First-principles data

Compound & Case & Method & Result \\
\hline
3C-silicon carbide & Pt_Si & r²SCAN & nearest-neighbour Pt–C distance, charge state +1 2.03 angstrom; Pt dopant offset from the lattice site at q = +1 0.01 angstrom; nearest-neighbour Pt–C distance, charge state -1 2.09 angstrom; Pt dopant offset from the lattice site at q = -1 0.01 angstrom \\
diamond (carbon) & Pt_i & HSE & nearest-neighbour Pt–C distance, charge state +2 1.81 angstrom; nearest-neighbour Pt–C distance, charge state +1 1.81 angstrom; nearest-neighbour Pt–C distance, charge state 0 1.80 angstrom; nearest-neighbour Pt–C distance, charge state -1 1.83 angstrom; nearest-neighbour Pt–C distance, charge state -2 1.83 angstrom \\